Simulation summary

## wurtzite GaN (P63mc), vacancy of N, charge +2, spin 1/2, about C3v symmetry
DD-PBE0 on HSE06 geometries results
remark: this charge is never the stable one
spin population summed over all Ga atoms: 0.65 electrons
spin population summed over all N atoms: 0.35 electrons